Calculations on the first transition state in the aqueous cleavage of the Ge-Ge bond of GeH(SiH3)2-GeH3 (a cluster model of SiGe) by OH⁻ (3 further explicit waters, etchant at 1 mol/L, direct path with no adduct; at this point: Ge-O forms, Ge-Ge breaks and H transfer) with ωB97M-V/SMD//B3LYP-D4 yield a Ge-Ge Wiberg bond order (bond to the leaving group) of 0.68, an intrinsic atomic orbital partial charge on the central germanium atom of 0.21 e, an intrinsic atomic orbital (IAO) charge of the departing germanium of -0.04 e and a Ge-O WBO (bond being formed) of 0.31.
With r²SCAN, we obtain for a Zn atom (bonded to 4 O; 2.94 Å from the defect) at an O vacancy holding one H (charge -1; as H on metal; the missing O was bonded to 3 In and 1 Zn; nearest metals Zn at 1.8 Å, In at 1.8 Å, In at 2.2 Å, Zn at 2.9 Å and In at 3.2 Å) in amorphous In-Zn oxide (In:Zn = 2:1) (remark: not checked against measurements; a learned potential made the glass; it may ionize in a larger cell; metals trap two of the electrons, and in HSE06 such forms are almost never as stable as charge +1; without the cell's charged background, about 0.2 eV higher per unit of positive charge; with the core hole its sign may differ) an initial-state Zn 1s core-level binding energy shift relative to the Zn average in the defect-free film of -0.61 eV and a ΔE$_{B}$(Zn 1s, initial state) with respect to the same site in the defect-free cell of -0.47 eV.
Calculations on gaseous CF3CF2CHF2 (name: 1,1,1,2,2,3,3-heptafluoropropane) with ωB97X-D3(BJ) yield a lowest F Hirshfeld atomic charge of -0.08 e, a most positive Hirshfeld charge on a single F atom of -0.06 e, a sum of Hirshfeld atomic charges in the CH group of 0.18 e, a minimum q$_{Hirshfeld}$ over C atoms not bonded to H of 0.09 e and a most positive Hirshfeld partial charge on any carbon atom not bound to hydrogen of 0.20 e.
With r²SCAN+rVV10, we obtain for (La,Gd):HfO$_{2}$, tetragonal P42/nmc, 6.25% La plus 6.25% Gd cation-site substitution with compensating vacancies on 3.12% of O sites (fully relaxed, single Hf$_{28}$La$_{2}$Gd$_{2}$O$_{62}$ SQS) (remark: the tetragonal cell is distorted, and is tetragonal only on average) a mass per unit volume of 10.076 g/cm^3 and an effective polar vibrational mode frequency of 227 cm-1.
Calculations on the band of the bend of OH bonded to Si (the higher in wavenumber of 2 such; one mode per cell) on fully OH-covered Si-face 4H-SiC(0001) surface (one OH on each surface Si) (in-plane cell area of 1.0 nm²) with PBEsol (remark: not checked against measurements; an idealized termination; rough, from few k-points) yield a total in-plane IR intensity per cell (both components added) of 1700 km/mol.
With r²SCAN, we obtain for Co-substituted polar orthorhombic ZrO$_{2}$ with Co on 9.38% of cation sites and 4.69% of the O sites vacant to compensate it (fully relaxed (zero stress), one Zr$_{29}$Co$_{3}$O$_{61}$ SQS realization, single ferroelectric domain, Voigt axes 1 ∥ long lattice vector and 3 ∥ P counted from fluorite) (remark: not checked against measurements) a d33 of -0.5 pm/V, a d31 of -0.7 pm/V, a d32 of -2.8 pm/V, a d15 of -1.2 pm/V, a d24 of 10.0 pm/V and an effective piezoelectric coefficient d33,f of a clamped film along c of -1.79 pm/V.
With rev-vdW-DF2, we obtain for the reaction CH3CH(CH3)NC(CH3)NC(CH3)CH3* → CH3CH(CH3)NC(CH3)NC(CH2)CH3* + H* on Ni-terminated δ-Ni2Si(100) (axes b < a < c) (remark: not checked against measurements) a reaction energy with each species adsorbed separately of -0.08 eV.
Calculations on *CH$_{3}$C(O)CHC(CH)O → *CH$_{3}$C(O)CHC(C)O + *H on CoSi$_{2}$(111) (Si-terminated) with optB88-vdW//rev-vdW-DF2 (remark: not checked against measurements; the surface itself rearranges) yield a reaction energy with each species adsorbed separately of 0.28 eV.